* La3GaO6 (R-3), ion: Bi3+, site: La1: r2SCAN with spin-orbit coupling, ΔSCF scaled to measurement E_abs(Bi³⁺, A band) 2.88 eV
* Rb3LuBr6 (P21/c): r2SCAN with spin-orbit coupling, ΔSCF scaled to measurement E_abs(Bi³⁺, A band) 3.25 eV
* double perovskite Cs2NaScCl6 (Fm-3m): r2SCAN with spin-orbit coupling, ΔSCF scaled to measurement E_abs(Bi³⁺, A band) 3.91 eV
* Cs2HfF6 (P-3m1): r2SCAN with spin-orbit coupling, ΔSCF scaled to measurement E_abs(Bi³⁺, A band) 4.78 eV
* Cs2HfO3 (Cmcm): r2SCAN with spin-orbit coupling, ΔSCF scaled to measurement E_abs(Bi³⁺, A band) 3.00 eV